Q: What does r²SCAN+U give for NiO6Pr2Zr (P21/c) (remark: 4f levels left out)?
A: The calculated band-gap energy is 4.20 eV.

Q: What does r2SCAN meta-GGA give for CaIr2P2 (P3221)?
A: The avg. Bader vol. (Ca) is 13.5 Å3, the avg. Bader vol. (Ir) is 21.5 Å3 and the avg. Bader vol. (P) is 16.4 Å3.

Task: estimate the r2SCAN meta-GGA result for CGa2NiTi3 (Fd-3m).
Answer: Ga 4p electron count per atom (filled states) 2.6, occupied Ga 4p band center relative to the Fermi level -3.25 eV, C 2p electron count per atom (filled states) 3.4 and occupied C 2p band center relative to the Fermi level -3.39 eV

Q: What does r2SCAN meta-GGA give for CEuRh3 (Pm-3m)?
A: The bare Drude plasma energy is 3.02 eV, the lowest plasmon energy is 12.03 eV, the solar absorptance αs (opaque) is 47 %, the T_vis of a 10 nm film is 18 % and the mean ε2 over 800–2500 nm (interband only, no Drude term) is 20.